triclinic SnGeS3Se (space group P1) / r²SCAN / mean clamped-ion dielectric constant: 5.486 / n_avg (long-wavelength limit, mean over directions): 2.342
cubic AlGa3P4 (space group P-43m) / GGA-PBE / mean clamped-ion dielectric constant: 9.950 / n_avg (long-wavelength limit, mean over directions): 3.154 / refractive index difference n_e − n_o: 0.000
orthorhombic TiC2O6 (space group C222) / GGA-PBE / mean clamped-ion dielectric constant: 3.931
monoclinic SbPO4 (space group P2_1/m) / PBE+D3(BJ) / mean clamped-ion dielectric constant: 3.837 / n_avg (long-wavelength limit, mean over directions): 1.959
tetragonal SrCaSn2O6 (space group I-42m) / GGA-PBE / mean clamped-ion dielectric constant: 4.452
monoclinic InGaSc2O6 (space group Cm) / GGA-PBE / mean clamped-ion dielectric constant: 4.579 / n_avg (long-wavelength limit, mean over directions): 2.140
cubic Ba3SrTe4 (space group Pm-3m) / GGA-PBEsol / mean clamped-ion dielectric constant: 6.318 / n_avg (long-wavelength limit, mean over directions): 2.514 / refractive index difference n_e − n_o: 0.000
K4ZnPAs (space group R3m) / GGA-PBEsol (remark: doubtful) / mean clamped-ion dielectric constant: 4.916 / n_avg (long-wavelength limit, mean over directions): 2.217
Na6CdBr8 (space group Fm-3m) / r2SCAN+D3(BJ) / mean clamped-ion dielectric constant: 2.840
cubic Li4ClF3 (space group Pm-3m) / r2SCAN+D3(BJ)-ATM / mean clamped-ion dielectric constant: 2.242 / n_avg (long-wavelength limit, mean over directions): 1.497 / refractive index difference n_e − n_o: 0.000
rhombohedral ScGaO3 (space group R3c) / GGA-PBEsol / mean clamped-ion dielectric constant: 4.671 / n_avg (long-wavelength limit, mean over directions): 2.161 / refractive index difference n_e − n_o: -0.053
tetragonal BaSrZr2O6 (space group I-42m) / GGA-PBEsol / mean clamped-ion dielectric constant: 4.821 / n_avg (long-wavelength limit, mean over directions): 2.196 / refractive index difference n_e − n_o: 0.027
Na2LiAlF6 (space group Fm-3m) / PBE+D2 / mean clamped-ion dielectric constant: 1.944 / n_avg (long-wavelength limit, mean over directions): 1.394 / refractive index difference n_e − n_o: 0.000
trigonal Cs2PtC2 (space group P-3m1) / GGA-PBE / mean clamped-ion dielectric constant: 6.847
trigonal YSc2F9 (space group P-3m1) / GGA-PBE / mean clamped-ion dielectric constant: 2.128 / n_avg (long-wavelength limit, mean over directions): 1.459 / refractive index difference n_e − n_o: 0.000
BiVO4 (space group P4/nbm) / GGA-PBEsol / mean clamped-ion dielectric constant: 8.028 / n_avg (long-wavelength limit, mean over directions): 2.833; vs measured: BiVO4 (phase not stated): refractive index 2.45 (at 670 nm, mean index)
tetragonal AcOCl (space group P4/nmm) / GGA-PBEsol / mean clamped-ion dielectric constant: 4.171 / n_avg (long-wavelength limit, mean over directions): 2.042 / refractive index difference n_e − n_o: -0.031
monoclinic Zn2GeSiN4 (space group Pc) / GGA-PBE / mean clamped-ion dielectric constant: 5.591
tetragonal MgCd2ZnTe4 (space group I-4) / r2SCAN+D3(BJ) / mean clamped-ion dielectric constant: 6.800 / n_avg (long-wavelength limit, mean over directions): 2.608
ScAlB2N4 (space group Pm) / GGA-PBEsol / mean clamped-ion dielectric constant: 6.406
monoclinic Ga2AlN3 (space group Cm) / r2SCAN+D3(BJ) / mean clamped-ion dielectric constant: 4.933 / n_avg (long-wavelength limit, mean over directions): 2.221
tetragonal HfTiO4 (space group P4/nbm) / GGA-PBE / mean clamped-ion dielectric constant: 5.997 / n_avg (long-wavelength limit, mean over directions): 2.449 / refractive index difference n_e − n_o: 0.144; vs measured: HfTiO4 (orthorhombic, Pbcn): refractive index 2.08 (film, at 550 nm, as deposited, XPS Hf:Ti 0.48:0.52)
trigonal B6PN5 (space group P31m) / GGA-PBEsol / mean clamped-ion dielectric constant: 5.677 / n_avg (long-wavelength limit, mean over directions): 2.383 / refractive index difference n_e − n_o: 0.044
cubic NaBa2O6Cl (space group Fm-3m) / GGA-PBEsol (remark: doubtful) / mean clamped-ion dielectric constant: 3.997